DFT results

We ran DFT (r2SCAN) on a neutral Si vacancy (site 7 of 7) in Si7C3Ge4 in Cm (42-atom cell, from the pure elements) and found that its E_form is 1.57 eV.
We ran hybrid DFT (HSE06) on a neutral palladium antisite on the aluminum site (8-fold site) in Pd5CuAl6 in P2/m (24-atom cell, chemical potentials of the pure elements) (remark: doubtful: it includes the strain energy of another functional's geometry) and found that its E_form is 0.23 eV.